First-principles data

Compound	Case	Method	Remark	⁶⁷Zn quadrupolar coupling constant C_Q [MHz]
amorphous InGaZnO4	Zn atom (bonded to 5 O; 2.23 Å from the defect) at interstitial H (charge +1; as a hydroxyl; nearest metals Zn at 2.2 Å, Ga at 2.4 Å, In at 2.7 Å, Ga at 2.8 Å and In at 2.9 Å)	HSE06 on r2SCAN geometries	such values missed their lab check; a learned potential made the glass	-18.8